Simulation summary

CaPtZn2 (P4/mmm); r2SCAN; ρλ product along [001]: 9.783 10⁻¹⁶ Ω m²
tetragonal SrMgHfPt2 (I-4m2); r2SCAN; ρλ product along [001]: 23.64 10⁻¹⁶ Ω m²
tetragonal Nb2Au (P4/nmm); r2SCAN; ρλ product along [001]: 13.15 10⁻¹⁶ Ω m²
tetragonal LaZnAl (P4/nmm); PBEsol; ρλ product along [001]: 26.02 10⁻¹⁶ Ω m²
tetragonal CaAu2Ag2 (I4/mmm); r2SCAN; ρλ product along [001]: 8.074 10⁻¹⁶ Ω m²
CoCuAl4 (R-3m), on the lattice of PtCuAl4; r2SCAN; ρλ product along [001]: 11.97 10⁻¹⁶ Ω m²
tetragonal TiNiSi4 (P4/mmm); r2SCAN+rVV10; ρλ product along [001]: 14.04 10⁻¹⁶ Ω m²
Au5Ag (P-6m2); PBEsol; ρλ product along [001]: 11.20 10⁻¹⁶ Ω m²
trigonal Pt2Al3 (P-3m1); r2SCAN+D3(BJ); ρλ product along [001]: 28.80 10⁻¹⁶ Ω m²
tetragonal PtAlSi (P4/nmm); r2SCAN; ρλ product along [001]: 15.73 10⁻¹⁶ Ω m²
hexagonal LuCuAl (P63/mmc); r2SCAN; ρλ product along [001]: 6.887 10⁻¹⁶ Ω m²
trigonal CaScCu2Ge2 (P-3m1); r2SCAN; ρλ product along [001]: 24.72 10⁻¹⁶ Ω m²